Relaxed structures from a DFT study of interstitial C near the interface of nitrided SiO2 on 4H-SiC(11-20)

They can include metastable forms and reference structures, such as a clean host or a free molecule. Learned potentials proposed many of the starting structures, and made any amorphous part.

A periodic cell (C68H4N12O60Si107), relaxed in r2SCAN:
251
Lattice="10.6618 0 0 0 10.0772 0 0.2082 1.0451 27.3764" pbc="T T T"
O 3.789 4.502 0.023
Si 0.944 2.255 0.421
C 2.777 1.88 0.534
Si 9.738 5.607 0.616
Si 2.709 10.077 0.634
C 0.723 4.8 0.672
Si 6.226 7.871 0.727
C 6.274 9.746 0.746
Si 7.987 0.425 0.755
Si 6.258 2.9 0.802
Si 0.936 7.751 0.819
N 7.832 2.172 0.927
N 6.296 4.644 0.94
N 4.665 7.087 0.924
N 9.924 7.298 0.914
N 1.06 9.495 0.932
Si 4.713 5.349 1.099
C 0.062 2.055 2.111
Si 8.943 2.79 2.149
C 8.98 4.697 2.121
Si 0.086 0.168 2.216
Si 5.343 0.317 2.236
Si 3.354 2.725 2.184
Si 1.887 4.999 2.194
Si 7.235 5.31 2.248
C 1.948 7.009 2.233
C 7.218 7.204 2.182
Si 8.961 7.869 2.237
C 3.636 9.613 2.193
C 8.947 9.737 2.192
C 5.255 2.255 2.253
Si 3.681 7.736 2.25
Si 2.719 0.176 3.745
C 8.075 2.187 3.742
Si 0.904 2.698 3.724
Si 9.844 5.287 3.724
Si 4.619 5.352 3.651
C 6.298 9.742 3.745
Si 8.078 0.292 3.757
C 2.662 2.053 3.767
Si 6.269 2.803 3.767
C 0.922 4.587 3.753
C 6.368 4.684 3.792
C 4.565 7.22 3.808
C 9.853 7.183 3.762
Si 0.998 7.727 3.763
Si 6.324 7.845 3.758
C 0.952 9.627 3.769
C 3.64 4.639 5.181
Si 0.071 0.216 5.302
Si 5.405 0.253 5.292
C 0.044 2.107 5.281
C 5.394 2.145 5.292
Si 3.612 2.746 5.253
Si 8.947 2.77 5.295
C 8.974 4.659 5.285
Si 1.858 5.25 5.259
Si 7.208 5.301 5.315
C 1.871 7.145 5.303
C 7.204 7.196 5.291
Si 3.646 7.796 5.315
Si 8.977 7.806 5.301
C 3.63 9.679 5.293
C 8.954 9.693 5.29
C 2.735 2.139 6.816
C 8.059 2.142 6.833
Si 0.956 2.749 6.812
Si 6.284 2.767 6.828
C 0.975 4.637 6.813
C 6.298 4.656 6.829
Si 4.522 5.276 6.782
Si 9.864 5.281 6.819
C 4.529 7.169 6.84
C 9.862 7.176 6.834
Si 0.976 7.788 6.831
Si 6.302 7.806 6.826
C 0.968 9.678 6.841
C 6.292 9.694 6.826
Si 2.739 10.319 6.827
Si 8.07 10.324 6.83
C 3.631 4.648 8.334
C 0.07 2.131 8.358
C 5.397 2.14 8.36
Si 3.622 2.76 8.36
Si 8.956 2.759 8.369
C 8.964 4.649 8.357
Si 1.856 5.273 8.352
Si 7.186 5.285 8.364
C 1.863 7.168 8.362
C 7.194 7.178 8.356
Si 3.637 7.796 8.373
Si 8.97 7.799 8.365
C 3.629 9.688 8.369
C 8.963 9.688 8.367
Si 0.077 10.314 8.38
Si 5.405 10.324 8.36
C 2.732 2.136 9.911
C 8.062 2.137 9.913
Si 0.952 2.753 9.902
Si 6.285 2.764 9.894
C 0.962 4.642 9.892
C 6.296 4.653 9.898
Si 4.521 5.282 9.884
Si 9.847 5.275 9.9
C 4.532 7.178 9.911
C 9.861 7.171 9.896
Si 0.978 7.794 9.897
Si 6.308 7.803 9.892
C 0.967 9.684 9.93
C 6.298 9.69 9.888
Si 2.743 10.316 9.915
Si 8.075 10.32 9.906
C 5.402 2.149 11.426
C 10.724 2.129 11.442
C 8.946 4.642 11.446
C 3.641 4.658 11.426
Si 1.855 5.268 11.425
Si 7.172 5.287 11.439
C 1.871 7.175 11.42
C 7.199 7.183 11.422
Si 8.986 7.8 11.431
C 8.96 9.692 11.448
Si 5.419 10.324 11.419
Si 8.94 2.747 11.464
Si 3.613 2.766 11.454
Si 3.652 7.799 11.456
C 3.631 9.696 11.462
Si 10.737 10.309 11.482
C 2.686 2.146 13.038
C 8.039 2.127 13.044
Si 0.911 2.723 13.01
Si 6.27 2.771 12.984
C 0.953 4.627 12.973
C 6.287 4.661 13.016
Si 4.503 5.291 12.993
Si 9.866 5.285 12.957
C 4.574 7.173 13.025
C 9.909 7.172 12.962
Si 1.016 7.79 12.978
Si 6.34 7.798 12.982
C 6.313 9.693 12.958
Si 2.724 10.337 13.01
Si 8.09 10.299 13.017
C 0.97 9.678 13.086
N 2.033 7.106 14.243
N 10.595 2.008 14.326
N 5.243 2.141 14.262
N 3.513 4.627 14.307
N 7.344 7.137 14.282
Si 1.903 5.371 14.407
Si 8.957 7.818 14.442
N 9.03 9.581 14.356
Si 5.362 10.454 14.375
Si 9.012 2.768 14.539
Si 3.66 2.874 14.468
C 9.021 4.67 14.543
Si 7.263 5.377 14.466
Si 3.607 7.822 14.493
C 3.666 9.688 14.487
Si 10.618 10.334 14.573
H 3.159 10.045 15.394
O 6.353 10.093 15.587
O 0.942 5.15 15.726
H 8.434 2.274 15.808
O 6.489 4.907 15.807
O 9.669 7.111 15.751
Si 10.003 5.498 15.913
O 4.182 7.328 15.933
O 3.147 2.529 15.993
O 0.454 9.921 16.099
O 4.177 4.679 17.12
Si 5.763 5.033 17.227
Si 6.411 10.005 17.168
Si 3.342 3.327 17.41
O 9.56 5.047 17.401
Si 4.666 7.578 17.454
O 7.809 9.353 17.575
O 5.17 9.1 17.659
Si 0.57 9.954 17.732
O 6.413 1.407 17.766
O 5.88 6.55 17.756
O 1.912 3.601 18.085
O 0.511 1.411 18.203
O 1.973 9.333 18.238
O 6.415 3.982 18.26
O 4.218 2.495 18.501
O 3.485 7.289 18.519
O 10.101 9.149 18.583
Si 5.825 2.548 18.715
Si 9.873 4.996 18.984
Si 8.544 9.282 19.004
Si 0.99 2.683 19.052
O 0.435 6.003 19.348
O 10.315 3.507 19.43
Si 2.749 8.456 19.361
O 7.902 8.009 19.757
O 8.6 5.469 19.875
O 8.269 10.575 19.952
O 3.905 9.325 20.076
O 6.286 2.291 20.225
O 1.863 2.299 20.353
O 1.781 7.863 20.521
Si 8.413 6.841 20.734
Si 0.646 6.75 20.774
Si 7.193 1.173 20.967
O 9.874 7.359 21.245
O 6.148 10.093 21.448
Si 4.548 9.79 21.477
O 3.814 1.1 21.82
Si 2.447 1.941 21.803
O 1.007 5.689 21.954
O 7.394 6.617 21.957
O 8.019 1.942 22.133
O 1.272 1.085 22.539
O 9.564 4.164 22.584
O 4.216 8.627 22.551
O 2.833 3.247 22.698
O 6.902 4.199 22.879
Si 8.247 3.288 23.016
Si 10.767 5.105 23.178
Si 6.756 5.783 23.202
O 5.231 6.312 23.457
Si 4.842 7.859 23.823
O 10.169 6.298 24.066
O 6.237 8.582 24.125
Si 1.127 10.906 24.13
Si 2.388 3.444 24.245
O 1.056 4.329 24.207
O 10.233 10.918 24.507
O 8.531 2.856 24.561
O 7.6 5.995 24.57
O 1.855 9.544 24.563
O 8.798 8.298 24.828
O 1.969 2.009 24.869
O 7.578 10.578 24.877
Si 8.973 6.707 25.045
O 3.869 8.03 25.115
Si 7.387 9.008 25.14
Si 8.883 1.404 25.176
O 3.517 4.065 25.219
Si 2.779 9.028 25.785
O 9.185 6.354 26.601
O 6.992 8.534 26.632
O 3.415 10.271 26.668
O 9.066 1.298 26.772
H 0.483 2.432 26.842
O 5.599 3.577 26.824
Si 4.01 4.005 26.76
O 1.789 8.244 26.799
H 5.964 1.048 27.213
N 0.811 4.868 27.24

A periodic cell (C137H8N24O120Si214, charge +2), relaxed in HSE06:
503
Lattice="10.6618 10.0772 0 -10.6618 10.0772 0 0.2082 1.0451 27.3764" pbc="T T T"
C -7.861 12.269 0.488
Si 0.996 2.928 0.607
Si -8.007 10.245 0.571
Si 2.634 10.267 0.628
C 2.744 12.21 0.587
Si -0.705 5.402 0.689
Si -4.438 7.793 0.724
C 6.282 9.649 0.684
C -4.314 9.661 0.715
Si -2.572 10.385 0.738
Si 8.027 10.468 0.744
Si -4.259 12.754 0.744
Si 0.976 12.951 0.667
N -4.069 14.499 0.687
Si -0.67 15.428 0.714
Si 6.107 7.821 0.824
Si 0.924 7.877 0.806
N -9.637 9.61 0.843
Si 6.274 12.932 0.785
Si 4.607 15.361 0.794
Si 0.955 17.916 0.77
N -4.433 4.6 0.911
N 0.906 4.689 0.857
N -6.015 7.032 0.918
N -0.642 7.144 0.926
N 1.015 9.628 0.878
N -2.693 12.115 0.931
N 7.852 12.206 0.916
N 0.913 14.712 0.874
N -0.638 17.189 0.893
C 4.345 5.807 1.117
N 4.456 7.125 1.209
C 0.077 2.145 2.096
C -1.709 4.669 2.127
C 3.644 4.878 2.062
C 7.189 7.133 2.127
C -7.02 9.676 2.099
Si -7.001 12.911 2.088
Si 0.099 0.251 2.158
Si -1.729 2.779 2.167
Si -3.483 5.28 2.212
Si 1.792 5.355 2.217
C -3.438 7.163 2.17
Si -6.996 7.759 2.206
Si -1.668 7.786 2.218
C -1.659 9.674 2.192
C 3.6 9.733 2.194
C 8.973 9.693 2.158
Si -5.259 10.336 2.189
Si 0.098 10.323 2.215
Si 5.376 10.353 2.237
C -5.262 12.248 2.208
C 0.083 12.205 2.169
Si -1.696 12.82 2.204
Si 3.597 12.83 2.223
C -1.667 14.725 2.161
C 3.605 14.723 2.236
Si -3.422 15.301 2.167
Si 1.846 15.356 2.223
C 1.892 17.24 2.219
Si -1.66 17.868 2.171
C 1.819 7.218 2.292
C 5.365 12.223 2.25
Si 3.511 7.908 2.459
C -7.913 12.276 3.64
Si 0.948 2.774 3.692
C 0.964 4.667 3.741
Si -0.83 5.289 3.736
Si -4.352 7.804 3.739
C -9.698 9.717 3.723
C -4.362 9.703 3.724
C 6.305 9.699 3.732
Si -7.912 10.339 3.672
Si -2.579 10.326 3.747
Si 8.093 10.336 3.741
C 8.089 12.234 3.742
C -4.374 14.748 3.695
Si -0.805 15.367 3.749
C -0.823 17.271 3.741
Si 0.977 17.892 3.749
C -4.361 4.666 3.766
Si 4.523 5.348 3.768
C -6.132 7.19 3.765
C -0.837 7.184 3.784
Si 0.918 7.828 3.822
Si 6.309 7.819 3.769
C 0.945 9.713 3.783
Si 2.709 10.358 3.777
C -2.579 12.232 3.758
C 2.708 12.233 3.758
Si -4.366 12.846 3.752
Si 0.937 12.852 3.754
Si 6.294 12.853 3.77
C 0.961 14.74 3.765
Si 4.512 15.364 3.774
C 4.526 7.226 3.853
C 0.08 2.153 5.247
C -7.038 9.719 5.237
Si -7.04 12.852 5.242
Si 0.082 0.259 5.274
Si -1.7 2.772 5.285
C -1.706 4.659 5.274
C 3.619 4.667 5.251
Si -3.484 5.294 5.298
Si 1.836 5.297 5.291
C -3.484 7.188 5.282
C 1.848 7.193 5.314
C 7.193 7.186 5.273
Si -7.032 7.821 5.285
Si -1.717 7.811 5.311
C -1.711 9.7 5.29
C 3.622 9.714 5.294
C 8.964 9.702 5.272
Si -5.255 10.332 5.267
Si 0.059 10.341 5.316
Si 5.406 10.335 5.291
C -5.264 12.23 5.266
C 0.059 12.231 5.292
C 5.399 12.225 5.289
Si -1.711 12.85 5.303
Si 3.618 12.855 5.298
C -1.711 14.74 5.272
C 3.623 14.74 5.3
Si -3.478 15.371 5.271
Si 1.847 15.371 5.299
C 1.852 17.269 5.281
Si -1.691 17.892 5.287
Si 3.617 7.832 5.371
Si 0.956 2.772 6.804
C -4.375 4.664 6.827
C 0.955 4.661 6.815
Si -0.82 5.293 6.822
Si 4.51 5.295 6.82
C -6.152 7.196 6.822
C -0.819 7.187 6.831
Si -4.378 7.815 6.818
Si 0.951 7.815 6.849
Si 6.294 7.814 6.824
C -9.701 9.704 6.812
C -4.379 9.704 6.805
C 0.954 9.704 6.843
C 6.293 9.699 6.811
Si -7.927 10.337 6.798
Si -2.604 10.334 6.828
Si 2.726 10.342 6.843
Si 8.072 10.334 6.819
C -7.929 12.233 6.784
C -2.607 12.228 6.827
C 2.726 12.232 6.829
C 8.066 12.226 6.817
Si -4.381 12.851 6.815
Si 0.95 12.855 6.833
Si 6.288 12.853 6.827
C -4.378 14.742 6.797
C 0.952 14.741 6.824
Si -0.82 15.372 6.823
Si 4.511 15.375 6.833
C -0.812 17.266 6.814
Si 0.964 17.892 6.819
C 4.519 7.188 6.858
C 0.066 2.147 8.338
C 3.615 4.661 8.341
C -3.484 7.189 8.343
C 7.185 7.186 8.34
C -7.045 9.707 8.34
C 8.957 9.699 8.349
Si -5.268 10.335 8.344
C -5.274 12.229 8.337
C 5.392 12.227 8.348
Si -7.048 12.849 8.347
Si -3.487 15.371 8.35
C 1.849 17.266 8.344
Si -1.712 2.77 8.362
C -1.712 4.659 8.352
Si -3.487 5.296 8.362
Si 1.839 5.292 8.358
C 1.85 7.186 8.361
Si -7.04 7.816 8.36
Si -1.711 7.811 8.364
Si 3.622 7.814 8.39
C -1.712 9.7 8.359
C 3.62 9.703 8.366
Si 0.062 10.333 8.385
Si 5.398 10.335 8.354
C 0.058 12.225 8.36
Si -1.718 12.848 8.37
Si 3.616 12.854 8.372
C -1.716 14.737 8.35
C 3.617 14.742 8.359
Si 1.84 15.371 8.363
Si -1.702 17.888 8.353
Si 0.071 20.408 8.362
Si 0.941 2.765 9.89
C -4.381 4.664 9.89
C 0.947 4.654 9.884
Si -0.83 5.286 9.896
Si 4.507 5.292 9.887
C -6.144 7.192 9.892
C -0.814 7.181 9.885
C 4.521 7.188 9.908
Si -4.369 7.814 9.88
Si 0.961 7.807 9.897
Si 6.296 7.812 9.882
C -9.706 9.697 9.906
C -4.378 9.702 9.869
C 0.954 9.697 9.924
C 6.289 9.699 9.872
Si -7.931 10.329 9.894
Si -2.602 10.331 9.899
Si 2.729 10.33 9.915
Si 8.066 10.33 9.891
C -7.942 12.225 9.889
C -2.614 12.224 9.901
C 2.719 12.225 9.908
C 8.053 12.223 9.895
Si 0.939 12.844 9.904
Si -4.389 12.851 9.88
Si 6.276 12.853 9.886
C -4.382 14.74 9.878
C 0.945 14.732 9.889
Si -0.83 15.363 9.897
Si 4.507 15.373 9.894
C -0.812 17.258 9.877
Si 0.964 17.884 9.882
C 0.048 2.137 11.419
Si -1.735 2.755 11.45
C -1.732 4.649 11.433
C 3.624 4.665 11.415
Si -3.504 5.296 11.432
Si 1.839 5.276 11.42
C -3.476 7.192 11.402
C 1.859 7.183 11.407
C 7.187 7.191 11.401
Si -7.024 7.809 11.437
Si -1.691 7.809 11.42
C -7.044 9.706 11.435
C -1.716 9.701 11.433
C 3.619 9.705 11.449
C 8.949 9.7 11.424
Si -5.258 10.334 11.403
Si 5.405 10.334 11.406
C -5.276 12.235 11.403
C 0.045 12.215 11.431
C 5.388 12.234 11.408
Si -7.064 12.851 11.44
C -1.734 14.727 11.433
C 3.625 14.744 11.423
Si -3.505 15.372 11.425
Si 1.839 15.355 11.422
C 1.858 17.261 11.397
Si -1.689 17.886 11.414
Si 3.638 7.808 11.452
Si 0.06 10.319 11.477
Si -1.738 12.833 11.456
Si 3.599 12.853 11.451
Si 0.063 20.395 11.461
Si -0.813 5.291 12.946
C -0.766 7.177 12.942
C -4.362 9.701 12.939
C 6.301 9.7 12.938
Si -0.815 15.369 12.947
C -0.765 17.255 12.937
Si 0.894 2.725 12.991
C 0.934 4.63 12.958
Si 4.485 5.296 12.982
C -6.101 7.181 12.996
C 4.561 7.179 13.008
Si -4.336 7.805 12.96
Si 1.001 7.796 12.962
Si 6.326 7.804 12.961
Si -7.951 10.344 12.984
Si -2.586 10.307 13.001
Si 2.709 10.345 12.996
Si 8.077 10.307 12.993
C -7.992 12.228 13.014
C -2.64 12.212 13.025
C 2.669 12.229 13.023
C 8.025 12.211 13.02
Si 0.892 12.805 13
Si -4.409 12.855 12.962
Si 6.256 12.855 12.965
C -4.393 14.745 12.996
C 0.932 14.709 12.961
C 6.27 14.746 13.004
Si 4.484 15.376 12.984
Si 1.002 17.873 12.951
C 0.955 9.685 13.072
C 0.957 19.761 13.054
N 2.02 7.109 14.217
N -5.439 12.224 14.23
N 5.225 12.223 14.233
N -3.33 17.219 14.25
N 2.019 17.188 14.208
N -0.084 2.004 14.296
N 3.492 4.629 14.287
N -3.33 7.144 14.251
N -1.648 9.583 14.332
N 9.014 9.583 14.321
N -0.088 12.086 14.306
N 3.491 14.709 14.29
Si 1.885 5.377 14.39
Si -1.721 7.821 14.418
Si -5.313 10.463 14.357
Si 5.348 10.462 14.354
Si -7.017 12.956 14.447
Si 3.646 12.959 14.45
Si -3.42 15.465 14.45
Si 1.883 15.458 14.391
Si -1.721 17.899 14.412
Si -1.663 2.771 14.515
C -1.659 4.674 14.528
Si -3.415 5.389 14.452
Si -7.072 7.828 14.455
Si 3.589 7.828 14.47
C -7.01 9.693 14.458
C 3.652 9.693 14.466
Si -1.667 12.851 14.521
C -1.663 14.755 14.534
Si -0.061 20.407 14.54
Si -0.065 10.337 14.559
H -7.522 10.049 15.361
H 3.147 10.052 15.372
O -4.327 10.125 15.58
O 6.328 10.108 15.575
O 0.921 5.163 15.705
O -1.017 7.114 15.726
O 0.917 15.249 15.707
O -1.018 17.199 15.722
O -4.195 4.954 15.798
H -2.246 12.355 15.787
H 8.421 12.35 15.781
O -4.217 15.022 15.784
Si -0.678 5.507 15.898
O -6.496 7.312 15.88
O 4.152 7.327 15.907
Si -0.681 15.594 15.902
O -7.518 12.6 15.972
O 3.145 12.602 15.973
O 0.422 9.911 16.084
O 0.435 19.953 16.051
O 4.135 4.668 17.115
O 4.151 14.751 17.101
Si -4.309 9.999 17.161
Si 6.362 10.001 17.155
Si -4.946 15.12 17.205
Si 5.728 15.13 17.212
O -1.113 5.066 17.393
Si -6.064 7.586 17.408
Si 4.612 7.588 17.429
Si -7.34 13.379 17.399
Si 3.33 13.395 17.39
O -1.117 15.172 17.404
O -5.587 9.117 17.591
O 5.099 9.116 17.622
O -2.961 9.282 17.618
O 7.721 9.29 17.588
Si 0.498 9.956 17.719
Si 0.493 20.021 17.685
O -4.86 6.565 17.762
O 5.813 6.554 17.753
O -4.262 11.466 17.785
O 6.404 11.475 17.762
O 0.33 1.417 18.071
O 1.888 3.518 18.082
O 0.41 11.5 18.148
O 1.896 13.645 18.061
O -4.269 14.065 18.216
O 6.397 14.071 18.225
O -8.755 9.42 18.272
O 1.892 9.362 18.282
O 3.373 17.395 18.426
O 3.419 7.313 18.48
O -6.45 12.568 18.49
O 4.214 12.575 18.481
O -0.624 19.192 18.535
O -0.641 9.159 18.561
Si -4.845 12.637 18.697
Si 5.82 12.638 18.686
Si 0.898 2.607 18.978
Si -0.797 4.997 18.972
Si 8.492 9.247 18.994
Si -2.186 9.261 19.024
Si 0.94 12.744 19.002
Si -0.802 15.099 18.983
O 0.433 5.993 19.333
Si -7.953 8.482 19.322
O -0.371 3.503 19.411
Si 2.703 8.461 19.353
O -0.36 13.608 19.41
O 0.42 16.102 19.354
O -2.778 7.998 19.835
O -2.801 18.078 19.812
O -2.047 5.463 19.9
O 8.235 10.556 19.922
O -2.054 15.557 19.921
O -6.735 9.263 20.038
O -2.46 10.562 19.96
O 3.875 9.315 20.07
O -4.379 12.421 20.215
O 6.289 12.394 20.198
O -8.949 12.111 20.25
O 1.798 12.289 20.292
O 1.786 7.831 20.534
O 1.767 17.971 20.506
Si 0.65 6.716 20.765
Si -2.231 6.823 20.778
Si -2.245 16.926 20.778
Si 0.634 16.865 20.763
Si 7.182 11.264 20.926
Si -3.514 11.277 20.96
O -0.79 17.482 21.248
O -0.764 7.342 21.256
Si 4.522 9.81 21.449
O 6.112 10.138 21.439
Si -6.156 9.72 21.465
O -4.599 10.177 21.469
Si -8.456 11.772 21.729
Si 2.346 11.947 21.75
O 3.746 11.164 21.827
O 0.999 5.62 21.916
O -7.071 10.977 21.873
O -3.193 6.56 22.044
O 0.981 15.816 21.958
O -2.657 12.022 22.127
O 8.042 12 22.087
O -3.189 16.679 22.074
O -6.346 8.494 22.502
O 4.249 8.63 22.538
O -9.651 10.935 22.457
O 1.199 11.048 22.472
O -8.163 13.106 22.601
O 2.62 13.268 22.653
O -1.013 14.163 22.677
O -0.953 3.987 22.826
O 7.016 14.242 22.979
O -3.685 14.273 22.976
Si -2.367 13.315 23.051
Si 8.301 13.257 23.076
Si 0.208 5.083 23.223
Si 0.123 15.225 23.192
Si -3.812 5.746 23.307
Si -3.874 15.845 23.284
O 5.238 6.287 23.49
O -5.347 6.256 23.582
Si -5.726 7.834 23.828
Si 4.837 7.85 23.793
O -0.447 6.306 24.02
O -0.625 16.398 24.018
O 6.316 8.438 24.096
O -4.282 8.489 24.069
Si -9.795 10.74 24.051
Si 1.007 10.858 24.058
Si 2.245 3.246 24.174
Si 2.279 13.49 24.214
O 1.311 4.543 24.282
O 1.158 14.638 24.277
O 9.982 10.499 24.445
O -0.546 10.711 24.39
O -8.82 9.558 24.526
O 1.883 9.607 24.562
O 8.407 12.626 24.574
O -2.114 12.827 24.585
O -2.954 5.943 24.68
O -9.262 12.085 24.786
O 1.613 12.148 24.826
O -3.118 16.028 24.756
O -1.777 8.227 25.034
O -3.115 10.482 25.012
O -7.04 13.465 25.017
Si -1.556 6.631 25.12
O -6.681 8.22 25.098
O 3.953 8.189 25.137
O 3.562 13.831 25.119
Si -3.235 8.893 25.195
Si 8.786 11.223 25.245
Si -1.781 11.363 25.181
Si -1.646 16.59 25.222
Si 7.257 8.72 25.319
O 7.428 10.3 25.332
O -1.947 18.176 25.399
Si -7.831 9.167 25.738
Si 2.818 9.184 25.79
O 4.628 5.413 26.26
Si -6.46 13.87 26.455
O -1.118 6.128 26.599
O -3.732 8.377 26.637
O -7.284 10.499 26.572
Si 4.048 14.076 26.633
O -1.123 16.053 26.646
H 0.465 3.681 26.746
O 6.411 7.938 26.709
O 3.414 10.464 26.666
O -1.467 11.295 26.762
O 9.167 11.345 26.8
O -4.945 13.32 26.813
O 5.597 13.544 26.841
H 0.436 13.679 26.816
O 1.902 18.444 26.797
O 1.905 8.376 26.852
O 4.13 15.697 26.866
Si 5.648 6.262 27.156
H -4.615 11.034 27.18
H 5.94 11.077 27.194
